DFT results

When Zn2GeSiSb3As in P1, #1 is calculated with PBEsol, the energy of formation is 0.0 eV per atom.
We ran PBEsol on HfZrTa2Ge2 in I4mm (-1% uniaxial strain along [110]) and found that its volume is 18 Å³ per atom.